Q: What does r2SCAN+rVV10 give for a surface Ti atom (bonded to 5 N, and to O of the adsorbate; 0.1 Å below the adsorbate-free surface's top heavy atom) beside intact adsorbed EtOH on clean TiN(100) slab (adsorbed at an areal density of 0.86/nm²)?
A: The shortest Ti–N bond length is 2.06 angstrom, the maximum bond distance r_max(Ti–N) is 2.15 angstrom and the length of the Ti-O bond to the adsorbed species is 2.29 angstrom.